Computed values

[r2SCAN+rVV10] monolayer BiOI on Pt(111): rigid work of separation = 0.623 J/m^2, height of the monolayer above the substrate surface = 2.76 angstrom, work function Φ of the contact = 5.83 eV, shift of the vacuum level caused by the 2D overlayer = -1.17 eV
[r2SCAN+rVV10] 1L InSe contacted by Bi(0001): rigid work of separation = 0.249 J/m^2, height of the monolayer above the substrate surface = 3.30 angstrom, work function Φ of the contact = 4.13 eV, shift of the vacuum level caused by the 2D overlayer = 0.201 eV
[r2SCAN+rVV10] 1L WS₂ contacted by IrO₂(110): rigid work of separation = 0.577 J/m^2, height of the monolayer above the substrate surface = 2.15 angstrom, work function Φ of the contact = 6.01 eV, shift of the vacuum level caused by the 2D overlayer = -0.663 eV
[r2SCAN+rVV10] 1L SnS₂ contacted by W(110) (remark: the sheet didn't stay whole): rigid work of separation = 7.59 J/m^2, height of the monolayer above the substrate surface = 1.78 angstrom, work function Φ of the contact = 4.91 eV, shift of the vacuum level caused by the 2D overlayer = 0.960 eV